crystal  case  theory  remark  bond distance of the new Zn-O bond in the product state [Å]
hydroxylated monoclinic HfO2(-111), with 2.3 terminal OH and 2.3 bridging OH per nm²  reaction O-ZnEt* + H2O → O-Zn(OH)* + C2H6 (co-reactant's ligand exchange; following O-H* + ZnEt2 → O-ZnEt* + C2H6; the grafted Zn is bonded to one O and one OH of the surface), 1.31 nm² cell  r2SCAN+rVV10  -  1.91
amorphous SiO₂ with a surface OH concentration of 4.1 per nm²  reaction O-H* + O-ZnCl* → (O)2Zn* + HCl (later ligand exchange; following O-H* + ZnCl2 → O-ZnCl* + HCl; the grafted Zn is bonded to one O and one OH of the surface), 1.45 nm² cell  r2SCAN+rVV10  may be largely strain; one patch of a glass that a learned potential made  1.86